First-principles data

Within r²SCAN+rVV10, C₁₄H₁₃Cl₂NO₃ in No. 2 is found to have an electron mass (at 10° from [110]) of 7.2 m_e and an electron mass (at 8° from [1−10]) of 22 m_e.